Within r2SCAN+D3(BJ), Ti4Se6TeS (No. 1) (lattice fixed to that of Mo4Se6TeS) is found to have a density of electronic states g(E) within roughly 0.4 eV on either side of the Fermi level of 0.304 states/eV per atom. VMnPt4Al2 (No. 99) was studied in DFT-r2SCAN, where its density of electronic states g(E) within roughly 0.4 eV on either side of the Fermi level equals 0.386 states/eV per atom and its maximum site-projected spin moment equals 3.913 Bohr magnetons. Within rev-vdW-DF2, W3ReS8 (No. 187) (biaxially strained by +1.5% in the (0001) plane) is found to have a density of electronic states g(E) within roughly 0.4 eV on either side of the Fermi level of 0.299 states/eV per atom, a total energy per atom referenced to zero strain of 4.875 meV atom⁻¹ and a half-trace of the in-plane stress tensor (compression negative) of 2.960 GPa. Within rev-vdW-DF2, HgO (mercury monoxide) (No. 62) (lattice fixed to that of SnO) is found to have a density of electronic states g(E) within roughly 0.4 eV on either side of the Fermi level of 0.433 states/eV per atom. Sc2RuAu (P4/mmm) was studied in DFT-r2SCAN, where its density of electronic states g(E) within roughly 0.4 eV on either side of the Fermi level equals 0.504 states/eV per atom. Within DFT-PBEsol, LiAgCu4Ga2S8 (No. 38) ((010) in-plane biaxial strain of +2%, no out-of-plane cell relaxation) is found to have a density of electronic states g(E) within roughly 0.4 eV on either side of the Fermi level of 0.647 states/eV per atom, a total energy per atom referenced to zero strain of 7.013 meV atom⁻¹ and a half-trace of the in-plane stress tensor (compression negative) of 2.983 GPa. Ti2WCN2 (I4mm) (at 8 GPa) was studied in DFT-r2SCAN, where its density of electronic states g(E) within roughly 0.4 eV on either side of the Fermi level equals 0.375 states/eV per atom. Mg2Sn5S5Se2 (R3m) was studied in DFT (LDA), where its density of electronic states g(E) within roughly 0.4 eV on either side of the Fermi level equals 0.066 states/eV per atom.